Simulation summary

Within r²SCAN+rVV10, a single Co adatom on Pt-substituted Ru(0001) (Pt in 1/4 of the top layer) (remark: the added element's arrangement is assumed) is found to have a closest Ru separation at the diffusion saddle point (lowest-barrier hop) of 2.36 angstrom, an adatom z coordinate at the saddle point of the easiest hop, with the clean surface's topmost atom at z = 0 of 1.88 angstrom, a Bader charge at the saddle point of the lowest-barrier hop of 0.36 e and an absolute Hirshfeld spin moment of the adatom at the saddle point of the easiest hop of 2.27 μ_B.